Calculated properties

Crystal, Symmetry, expt., Method, Result
InNi7As2, I4/mmm, -, r2SCAN+rVV10, crystallographic density D_x 8.76 g cm⁻³; formation energy with respect to competing phases 29 meV atom⁻¹; cohesive energy 4.49 eV per atom; density of states at the Fermi energy 0.52 per eV per atom
MgIn2GeN4, Pmn21, -, r2SCAN+rVV10, crystallographic density D_x 5.88 g cm⁻³; formation energy with respect to competing phases 12 meV atom⁻¹; cohesive energy 4.24 eV per atom
Y4Ge3, I-43d, -, PBEsol, crystallographic density D_x 5.71 g cm⁻³; formation energy with respect to competing phases -10 meV atom⁻¹; density of states at the Fermi energy 0.09 per eV per atom
SbSeS5, P1, -, r2SCAN+rVV10, crystallographic density D_x 3.03 g cm⁻³; formation energy with respect to competing phases 106 meV atom⁻¹; cohesive energy 2.99 eV per atom
AgZn2InS4, I-42m, -, r²SCAN, crystallographic density D_x 4.56 g cm⁻³; formation energy with respect to competing phases 18 meV atom⁻¹; cohesive energy 3.25 eV per atom
potassium metavanadate (KVO3), Pbcm, "density = 2.848 g/cm³ (orthorhombic, calculated from measured cell, X-ray density)", r2SCAN+U, crystallographic density D_x 2.92 g cm⁻³; formation energy with respect to competing phases -18 meV atom⁻¹
CuGeSiP3, Cc, -, r2SCAN+rVV10, crystallographic density D_x 3.89 g cm⁻³; formation energy with respect to competing phases 2 meV atom⁻¹; cohesive energy 4.14 eV per atom
AlYGeO5, Pbam, -, r²SCAN, crystallographic density D_x 5.27 g cm⁻³; formation energy with respect to competing phases -19 meV atom⁻¹; cohesive energy 6.24 eV per atom